First-principles data

At the HSE level, Bi on Mo's site in 3R-MoS2 [R3m] shows a Bi–S nearest-neighbour bond length for charge 0 of 2.61 angstrom, a displacement of Bi from the lattice site in charge state 0 of 0.04 angstrom, a Bi–S nearest-neighbour bond length for charge -1 of 2.61 angstrom, a displacement of Bi from the lattice site in charge state -1 of 0.02 angstrom, a Bi–S nearest-neighbour bond length for charge -2 of 2.64 angstrom and a displacement of Bi from the lattice site in charge state -2 of 0.02 angstrom.